First-principles data

the study of a defect (r2SCAN, against HSE06's band edges) gives Fe incorporated on the Si sublattice (Fe_Si) in 6H-SiC an E_f(defect) at E_F = (E_V + E_C)/2 for the most favorable chemical potentials of 3.28 eV.

r2SCAN meta-GGA predicts that a (10-10) slab of Ta₃Fe₈Al (P3m1) has a surface energy γ of 2.7 J m⁻².

r2SCAN+U+rVV10 gives Rb₂V₃O₈ (P4bm) a bulk modulus K of 44 GPa.

r2SCAN+rVV10 predicts that a neutral missing Te atom (V_Te) in ordered Mg₀.₅Cd₀.₅Te (P-4m2) has a net moment change per monovacancy (ΔM_vac) of 0.00 μ_B.

r2SCAN+rVV10 gives Sc₄TlS₂ (Cmcm) a V/N of 20 Å³ per atom.

r2SCAN+rVV10, against HSE06's band edges predicts that P incorporated on the S sublattice (P_S) in BaNd₂S₄ (Pnma) (remark: 4f levels left out) has a deepest defect energy level (above the VBM or below the CBM, whichever is closer) of 0.97 eV, a donor ionization energy of 1.49 eV and a dopant acceptor level above the VBM of 0.97 eV.

r2SCAN meta-GGA predicts that a (110) slab of Zn₈ScIn₈Al₇O₃₂ (Fmm2) has a surface energy γ of 1.2 J m⁻².

r2SCAN meta-GGA gives Sc₃Hf₂Sb₃ (P6₃/mcm) a bulk modulus K of 96 GPa.

the study of a defect (r2SCAN, against HSE06's band edges) gives H in an interstitial position (Hᵢ) in Rb₂LiVO₄ (Cmc2₁) an E_f(defect) at E_F = (E_V + E_C)/2 for the most favorable chemical potentials of 1.21 eV.

r2SCAN meta-GGA gives Pd₂AgH₂ (I4/mmm) a crystal density of 9.95 g/cm^3, an energy above the convex hull of competing phases of 26 meV atom⁻¹, an energy of cohesion of 3.22 eV/atom and a N(E_F) of 0.16 per eV per atom.

r2SCAN+rVV10, Reuss's bound at 300 K gives BaLa₂O₄ (Fd-3m) a r2SCAN Reuss-averaged bulk modulus at room temperature of 92.7 GPa.

r2SCAN+U predicts that Ba₃NiTa₂O₉ (P-3m1) has a shear modulus of elasticity of 87 GPa and an E-modulus of 219 GPa.

r2SCAN meta-GGA predicts that a (114) slab of HfVGe (I4/mmm) has a surface energy γ of 2.2 J m⁻².

r2SCAN meta-GGA gives TmCoSi₂ (Cmcm) (remark: 4f moments left out) a magnetic moment per atom of 0.0 μ_B/atom.

r2SCAN+U gives SrMo₂O₄ (I4₁/amd) a shear modulus of elasticity of 18 GPa and an E-modulus of 51 GPa.

r2SCAN+D4 gives Nd₃GaC₃ (Pmma) a crystal density of 6.42 g/cm^3, an energy above the convex hull of competing phases of 8 meV atom⁻¹ and a N(E_F) of 0.37 per eV per atom.

r2SCAN meta-GGA predicts that CuZn₂AlS₄ (I-4) has a crystal density of 3.83 g/cm^3 and an energy of cohesion of 3.74 eV/atom.

HSE06 hybrid DFT gives Mg5CdS6 (C2/m) a calculated E_g^dir of 3.07 eV.

r2SCAN+U+rVV10 predicts that the (100) surface of MgAl2O4 spinel (Fd-3m) has a valence band maximum below the vacuum level of 6.5 eV.

r2SCAN meta-GGA predicts that Li₃BaGe₂ (C2/m) has a formation enthalpy of -0.5 eV/atom.

BEEF-vdW, on RPBE's structures gives the (110) surface of Heusler CuAuZn2 (Fm-3m) an OH adsorption energy (BEEF-vdW) of -0.18 eV, an energy of adsorption E_ad of chlorine at the BEEF-vdW level of -0.89 eV and a ΔE_Cl* − ΔE_OH* (BEEF-vdW) of -0.71 eV.

r2SCAN meta-GGA predicts that the (100) surface of NbSn (P213) (remark: on (100), next to Nb) has a NH₃ dissociation barrier relative to the adsorbed molecule at the r2SCAN level of 0.98 eV, a dissociative adsorption barrier of gas-phase NH₃ (r2SCAN) of 0.11 eV and a r2SCAN transition-state energy for NH₃ dissociation of 0.111 eV.

r2SCAN meta-GGA predicts that K₃Au₅Pb (Imma) has a magnetic moment per atom of 0.0 μ_B/atom.

the RPA on formation and cohesion (on r2SCAN's orbitals) predicts that MgHf₃N (Cmcm) has a formation energy in the random phase approximation of -0.65 eV/atom and a cohesive energy E_coh from ACFDT-RPA of 5.69 eV/atom.